First-principles data

PbO2 (Pnma), Cu substituting for Pb, 1 in 8; HISS; net spin moment of the cell: 1 μB; largest spin moment on one atom: 0.483 μB